DFT results

AlSb (No. 216), antimony recoil atom, PKA bonded to 4 Al, 144-atom supercell, 0 K, recoil along [-0.08 -1 -0.75], 33° from the direction to a bonded neighbor, impact parameter 0.7 Å relative to the Sb atom 4.3 Å ahead by r2SCAN molecular dynamics (remark: not checked against measurements; from the kinematics of one head-on collision with a free atom) → threshold H ion energy for any lasting displacement damage 728 eV, threshold He ion energy for any lasting displacement damage 192 eV, threshold B ion energy for any lasting displacement damage 79.1 eV, threshold F ion energy for any lasting displacement damage 50.7 eV, threshold Ar ion energy for any lasting displacement damage 31.9 eV, threshold As ion energy for any lasting displacement damage 25.1 eV
InP (No. 216), phosphorus recoil atom, 4-fold coordinated by In, 144 atoms in the cell, 0 K, knock-on direction ≈3° from [110] and 33° from an outward bond vector, P atom 4.2 Å ahead and 0.2 Å off that line by r2SCAN molecular dynamics (remark: not checked against measurements; may be off, as a trajectory didn't conserve energy well; from the kinematics of one head-on collision with a free atom) → threshold H ion energy for any lasting displacement damage 134 eV, threshold He ion energy for any lasting displacement damage 40.5 eV, threshold B ion energy for any lasting displacement damage 21.4 eV, threshold F ion energy for any lasting displacement damage 17.4 eV, threshold Ar ion energy for any lasting displacement damage 16.7 eV, threshold As ion energy for any lasting displacement damage 19.8 eV